DFT results

monoclinic NaTl2NpBr6 (P21/c) by r2SCAN+U -> average Bader charge of Na 0.88 e, average Bader charge of Tl 0.72 e, average Bader charge of Np 1.99 e, average Bader charge of Br -0.72 e
monoclinic ScUO4 (P21/c) by r2SCAN+U -> net magnetization 0.00 μ_B/atom
Ba3Au2Al2 (Immm) by r²SCAN (remark: metallic, and in good metals electrons carry most of the heat) -> bulk modulus divided by modulus of rigidity 3.85, v_l 2.76 km/s, transverse sound velocity 1.21 km/s, mean sound velocity v_m 1.37 km/s, Debye temperature 128 K, lower limit of lattice thermal conductivity 0.28 W/(m K)
AsTe3 (R-3m) by r2SCAN+rVV10 -> L* value 98, CIELAB red-green coordinate a* 0.00, CIELAB b* (+ yellow, − blue) 1, chroma (C*_ab) 1